the reaction Al(N(CH3)2)2(CH3)* → Al(N(CH3)2)2* + CH3* on Al-terminated γ-TiAl(110) by harmonic transition-state theory on r²SCAN+rVV10//rev-vdW-DF2 (remark: the same calculation in rev-vdW-DF2 missed its lab check on barriers; the saddle has no imaginary mode on a rigid slab; the slab's lower magnetic state isn't used) → log10 of the forward rate constant in s⁻¹ at 200 °C 5.1, log10 of the forward rate constant in s⁻¹ at 300 °C 6.5, log10 of the forward rate constant in s⁻¹ at 400 °C 7.5, log10 of the reverse reaction rate per site in s⁻¹ at unit coverages and 300 °C 8.3, log10 γ at 300 °C, γ = reaction probability per gas-surface collision 0.0
W(NtBu)2(NMe2)2 adsorbed on amorphous SiO2 with 4.1 Si-CH3 per nm², coverage 0.34 per nm², intact by rev-vdW-DF2//r²SCAN+rVV10 (remark: not checked against measurements; one small patch, and a learned potential made the glass) → adsorption energy (negative if bound) -0.79 eV
Pca2_1 HfO2:(Al,Ti) with 6.25% Al and 3.12% Ti on the cation sublattice and 1.56% charge-compensating V_O on the O sublattice, at zero stress, one Hf29Al2TiO63 SQS realization, spatially uniform switching, roles of polar and spacer layers exchanged by GGA-PBEsol (remark: the same calculation in r2SCAN+rVV10 missed its lab check; real films switch at far lower fields) → intrinsic coercive field from max. dE/dP along the path, forward switching 13.4 MV/cm, intrinsic coercive field from max. dE/dP along the path, backward switching 10.4 MV/cm
the reaction CHCHCHCHCHO* → CHCHCHCHCO* + H* on Co(0001) by harmonic transition-state theory on optB88-vdW//rev-vdW-DF2 (remark: the same calculation in rev-vdW-DF2 missed its lab check on barriers) → log10 of the forward rate constant in s⁻¹ at 200 °C 10.7, log10 of the forward rate constant in s⁻¹ at 300 °C 11.1, log10 of the forward rate constant in s⁻¹ at 400 °C 11.4, log10 of the reverse reaction rate per site in s⁻¹ at unit coverages and 300 °C 9.1
amorphous MoO3 with an OH density of 4.1 nm⁻², as a model of native Mo oxide, reaction BuSH → SBu* + H* (by S-H scission; BuSH = butanethiol), 1.46 nm² slab cell, gas phase at 10 Pa by transition-state theory on HSE06-D3(BJ)//r²SCAN+rVV10 (remark: r2SCAN+rVV10 missed its lab check on sticking probabilities; an upper limit; from a constrained structure, not a true saddle; one patch of a glass that a learned potential made; with estimated vibrations) → log10 of the rate constant from the adsorbed state in s⁻¹ at 250 °C 0.7
Si at the Σ7 (321)[-111] symmetric tilt grain boundary in fcc Rh, substituting for Rh, 1.23 solute atoms per nm² by r²SCAN + Landauer transport (remark: this method missed its lab check on pure metals' clean boundaries; may not be converged) → added area-specific resistance vs. the undoped boundary -0.012 fΩ m², specific resistance (resistance × area) 0.492 fΩ m², average reflection probability R 53.2 %, area-normalised Landauer conductance, G/A 1.082 ×10¹⁵ S/m²
gaseous CdF2, name: cadmium difluoride by ωB97M-V//ωB97X-D3(BJ) → energy change of the cation on relaxation from the neutral geometry -0.22 eV, E(anion//anion) − E(anion//neutral) -0.78 eV
NH2/NH-terminated a-Si3N4 (4.3 NH2 nm⁻², 4.3 NH nm⁻²), F atom (in F3Si; bonded to Si; one of 3 alike) of reacted SiF4 (split into F3Si (on N) and F (on Si)), adsorbed at an areal density of 0.86/nm² by r²SCAN ΔSCF on r²SCAN+rVV10 geometries (remark: not checked against measurements; one small patch, and a learned potential made the glass; the surface is metastable, as it has a lower form; other products may be lower) → chemical shift ΔE_b of the fluorine 1s binding energy relative to fluorine bonded to silicon in SiF4 vapour -3.36 eV, initial-state contribution to the F 1s core-level shift relative to F bonded to Si in gas-phase SiF4 -1.77 eV, F 1s final-state shift (screening part only) vs. Si-bonded F in SiF4(g) -1.59 eV
β-ZrF4(100), reaction ZrBr3* + F* → Zr vacancy + ZrFBr3(g) at a top Zr atom (originally bonded to 6 F), 1.54 nm² cell by r²SCAN+rVV10 (remark: not checked against measurements; a state may be metastable) → desorption energy (E_des) of the etch product 2.75 eV
OH-terminated amorphous TiO2 (4.1 OH nm⁻²), reaction OH* + Hacac → acac* + H2O (Hacac = acetylacetone (enol)), 1.46 nm² slab cell, gas phase at 10 Pa by transition-state theory on r²SCAN+rVV10 (remark: this method missed its lab check on sticking probabilities; one patch of a glass that a learned potential made; with estimated vibrations) → Arrhenius activation energy for reaction from the adsorbed state (250 °C) 0.04 eV, log10(ν / s⁻¹) of the reaction out of the adsorbed state at 250 °C 12.9, log10 of the rate constant from the adsorbed state in s⁻¹ at 250 °C 12.5, common logarithm of the rate coefficient for the reverse process (per second) at 250 °C 11.9, log10 of the reactive sticking coefficient at 250 °C -1.6
surface reaction CHCHCHCHC_ads → CHCCHCHC_ads + H_ads on single-crystal Ru(10-11) by RPBE//rev-vdW-DF2 (remark: not checked against measurements) → Δ_rE for separately adsorbed species -0.10 eV
N2 adsorbed on Si-terminated MnP-type RhSi(011) (axes b < a < c) by detailed balance with unit sticking on r²SCAN+rVV10//rev-vdW-DF2 (remark: the same calculation in rev-vdW-DF2 missed its lab check on binding energies) → common logarithm of the desorption rate coefficient k_des in s⁻¹ at 200 °C 12.0, common logarithm of the desorption rate coefficient k_des in s⁻¹ at 300 °C 12.1, common logarithm of the desorption rate coefficient k_des in s⁻¹ at 400 °C 12.1
the aqueous oxidation of the Si-H bond of SiH(SiH3)2-H (a cluster model of silicon) by ClO⁻, 3 further explicit waters, etchant at 1 mol/L, multistep oxidation by PBE0-D3(BJ)/SMD//B3LYP-D4 (remark: this method missed its lab check) → G(reactant complex) − G(separated reactants) at 25 °C 42.8 kJ/mol, free energy of the Si–O bond-forming transition state TS1 relative to the isolated reactants at 25 °C 53.8 kJ/mol, ΔG(separated reactants → intermediate adduct) at 25 °C 50.8 kJ/mol, Gibbs energy of the second transition state relative to the separated reactants (H-O forms, Si-H breaks and O-Cl breaks, 25 °C) 79.1 kJ/mol, Gibbs free energy of the product complex relative to the separated reactants at 25 °C -355.6 kJ/mol
Al(pentane-2,4-dionato)(CH₃)₂ adsorbate on Al₃Sc(111) with mixed Al/Sc termination, acac: acetylacetonate by rev-vdW-DF2 → longest Al-C bond length in the adsorbate 2.12 angstrom, longest C–C bond in the adsorbed species 1.52 angstrom, longest C-O bond length in the adsorbate 1.54 angstrom
lone Mn atom on a substrate-free pristine 1H-WSe2 single layer by r²SCAN+rVV10 (remark: not checked against measurements; assumes that the spin changes freely) → trans-sheet penetration energy barrier measured from the as-landed position 1.02 eV
HfSi(210) slab (bulk axes b < c < a) with a layer of I adatoms on its Si-terminated surface, simulation cell of 1.07 nm² in the surface plane by r²SCAN+rVV10//rev-vdW-DF2 (remark: not checked against measurements) → E_f per adsorbate at 0.9 nm⁻² (average, referenced to I2(g)) -1.94 eV, E_f per adsorbate at 1.9 nm⁻² (average, referenced to I2(g)) -1.94 eV, E_f per adsorbate at 2.8 nm⁻² (average, referenced to I2(g)) -1.92 eV, E_f per adsorbate at 3.7 nm⁻² (average, referenced to I2(g)) -1.93 eV, E_f per adsorbate at 4.7 nm⁻² (average, referenced to I2(g)) -1.85 eV, E_f per adsorbate at 5.6 nm⁻² (average, referenced to I2(g)) -1.80 eV